Relaxed structures from a DFT study of La on Al's site next to La on Al's site in Al2O3 (R-3c)

They can include metastable forms, forms that only their symmetry keeps from distorting, and reference structures, such as a clean host or a free molecule. Many lattices were held, and may come from another functional. Learned potentials proposed many of the starting structures, and made any amorphous part.

A supercell with the defect (74 Al, 2 La and 114 O atoms, charge -1, net moment 1 μB), relaxed in HSE06:
190
Lattice="4.7596 10.9917 -4.3321 7.1393 -9.6178 -4.3321 -11.8989 -1.374 -4.3321" pbc="T T T"
Al 0.007 0.001 -11.071
Al 0.002 -2.742 -10.601
Al -2.378 1.343 -10.589
Al 2.385 1.396 -10.575
O -0.92 -4.094 -9.759
O -3.104 -2.881 -9.775
O -0.694 -1.259 -9.761
O 4.036 -1.25 -9.777
O -3.224 -0.068 -9.825
O 1.474 0.004 -9.769
O 6.214 0.002 -9.771
O 4.042 1.261 -9.772
O -3.089 2.853 -9.763
O -3.109 5.321 -9.753
O -3.119 -5.368 -9.737
O 1.648 -2.854 -9.75
O -0.72 1.262 -9.745
O 1.644 2.851 -9.722
O -0.917 4.112 -9.734
Al -4.749 2.801 -8.954
Al -4.767 -5.497 -8.904
Al 0.017 -5.425 -8.908
Al -2.331 -1.415 -8.942
Al 2.388 -1.37 -8.918
Al 7.14 -1.366 -8.901
Al 0.004 2.744 -8.896
Al 4.765 2.744 -8.904
Al -2.381 6.773 -8.887
Al -4.797 -8.222 -8.419
Al -2.362 -4.12 -8.415
Al 2.411 -4.124 -8.424
Al 0.003 -0.003 -8.428
Al 4.766 0.005 -8.423
Al 9.498 0.021 -8.399
Al -2.388 4.095 -8.413
Al 2.38 4.097 -8.416
Al -4.794 8.192 -8.443
La -4.847 -0.013 -7.881
O -6.34 -2.723 -7.713
O -7.01 0.092 -7.743
O -1.639 8.167 -7.665
O -3.851 -9.606 -7.576
O -6.417 -8.362 -7.577
O -4.04 -6.781 -7.561
O 0.75 -6.764 -7.6
O -6.226 -5.523 -7.582
O -1.44 -5.495 -7.568
O 3.309 -5.497 -7.566
O -4.009 -4.326 -7.576
O 0.773 -4.258 -7.583
O 5.475 -4.228 -7.592
O -1.491 -2.699 -7.617
O 3.108 -2.639 -7.604
O 7.859 -2.626 -7.593
O -3.575 -1.76 -7.558
O 0.94 -1.376 -7.599
O 5.666 -1.398 -7.633
O 10.433 -1.353 -7.583
O -1.649 -0.117 -7.587
O 3.106 -0.119 -7.619
O 7.846 -0.112 -7.591
O 0.729 1.486 -7.595
O 5.485 1.495 -7.608
O 10.278 1.491 -7.596
O 3.295 2.741 -7.601
O 8.068 2.732 -7.587
O -6.195 2.773 -7.597
O -1.395 2.784 -7.561
O 0.747 4.022 -7.566
O 5.469 4.018 -7.621
O -4.045 4.146 -7.6
O -6.433 5.617 -7.573
O -1.646 5.606 -7.582
O 3.113 5.582 -7.575
O -6.414 8.133 -7.586
O -4.01 9.734 -7.649
O -1.68 -8.321 -7.502
O -3.796 1.865 -7.535
O 0.944 6.842 -7.547
O -3.838 6.879 -7.53
Al 4.751 -2.748 -6.757
Al 2.368 1.362 -6.761
Al -7.305 1.549 -6.762
Al -7.153 -6.888 -6.735
Al 2.391 -6.87 -6.728
Al -2.391 -6.849 -6.712
Al -4.711 -2.868 -6.737
Al 0.069 -2.777 -6.743
Al 9.507 -2.725 -6.741
Al -2.267 1.414 -6.7
Al 7.126 1.371 -6.657
Al -4.777 5.539 -6.731
Al 0 5.494 -6.725
Al 4.761 5.482 -6.745
Al -2.377 9.62 -6.744
Al -4.763 -5.537 -6.258
Al 0.013 -5.517 -6.258
Al 2.37 -1.37 -6.275
Al 7.109 -1.374 -6.265
Al 4.743 2.739 -6.265
Al -9.58 2.798 -6.25
Al -4.699 2.827 -6.257
Al 0.033 2.781 -6.253
Al -2.39 6.872 -6.255
Al 7.13 6.868 -6.263
Al 2.42 -9.635 -6.216
Al 4.753 -5.498 -6.246
Al -2.312 -1.488 -6.243
Al 2.375 6.87 -6.24
La -7.091 -1.311 -5.854
O 6.215 -2.791 -5.464
O 4.006 -1.53 -5.467
O -3.048 0.136 -5.464
O 1.598 0.113 -5.479
O 6.291 0.067 -5.518
O -5.649 1.303 -5.53
O 3.758 1.351 -5.51
O 6.403 2.742 -5.516
O -7.861 2.811 -5.455
O 4.048 -9.719 -5.384
O 1.652 -8.151 -5.443
O 6.405 -8.13 -5.413
O -0.915 -6.873 -5.415
O 3.837 -6.883 -5.415
O -3.106 -5.644 -5.398
O 1.66 -5.632 -5.427
O 6.378 -5.598 -5.395
O -5.487 -4.019 -5.427
O -0.673 -4.048 -5.397
O 4.02 -4.031 -5.423
O -8.266 -3.114 -5.413
O -3.145 -2.894 -5.376
O 1.471 -2.76 -5.429
O -10.239 -1.482 -5.421
O -0.698 -1.507 -5.409
O -8.126 0.547 -5.355
O -10.519 1.428 -5.394
O -0.886 1.402 -5.402
O 1.639 2.655 -5.416
O 4.015 4.231 -5.414
O -5.466 4.253 -5.407
O -0.727 4.253 -5.412
O -3.29 5.508 -5.394
O 1.443 5.506 -5.408
O 6.199 5.514 -5.431
O 4.007 6.742 -5.408
O -0.734 6.776 -5.438
O 6.284 8.305 -5.449
O 1.661 8.355 -5.395
O 3.833 9.636 -5.411
O -4.974 -1.525 -5.303
O -3.076 2.672 -5.342
Al 4.763 -8.243 -4.555
Al 2.375 -4.148 -4.578
Al 0.011 -0.01 -4.574
Al 4.646 -0.039 -4.595
Al 2.35 4.144 -4.571
Al 4.708 8.237 -4.577
Al -2.304 -4.203 -4.549
Al -4.634 0.038 -4.503
Al -9.626 0.055 -4.536
Al -2.362 4.149 -4.548
Al 2.38 -6.895 -4.079
Al -0.003 -2.769 -4.094
Al 4.754 -2.786 -4.123
Al -7.204 1.448 -4.068
Al -2.334 1.412 -4.078
Al 2.38 1.376 -4.102
Al -0.016 5.521 -4.087
Al 4.746 5.513 -4.103
Al -4.622 -2.763 -4.045
O 3.115 -0.147 -3.404
O -6.237 -0.015 -3.355
O 3.099 -5.414 -3.251
O 0.915 -4.146 -3.268
O 3.084 -2.921 -3.282
O 0.677 -1.28 -3.253
O -1.456 0.011 -3.254
O 3.086 5.424 -3.266
O -1.626 -2.883 -3.213
O -4.006 1.267 -3.246
O 0.722 1.27 -3.246
O -1.638 2.874 -3.225
O 2.96 2.963 -3.249
O 0.862 4.17 -3.231
O -3.967 -1.246 -3.148
Al 2.317 -1.45 -2.457
Al -2.329 -1.377 -2.371
Al -0.004 2.763 -2.396
Al 0.007 0.014 -1.928
